Computed values

compound; case; theory; remark; binding energy of occupied level 6 (counted from the highest, with levels of like energy grouped) [eV]; binding energy of occupied level 7 (counted from the highest, with levels of like energy grouped) [eV]
gaseous NH2F; name: fluoroamine; G0W0@ωB97X-D3(BJ)//ωB97X-D3(BJ); not checked against measurements; 27.7; 38.3
gaseous B(OMe); name: methoxoboron; G0W0@ωB97X-D3(BJ)//ωB97X-D3(BJ); not checked against measurements; 24.6; 33.4